Calculated properties

With r2SCAN + T-matrix and Boltzmann transport, we obtain for the point defect Sb$_{\mathrm{Si}}$ in beta-Si$_3$N$_4$ (charge state +1, free-carrier scattering neglected, defect concentration 1 × 10²⁰ cm⁻³, directionally averaged) (remark: this method missed its lab check on dopants that give free carriers; the defect's scattering is probably a little low; may not be converged in the phonon mesh; this method makes the pure crystal's conductivity far too high) a 300 K thermal resistivity rise due to defects of 9.1 m K/kW.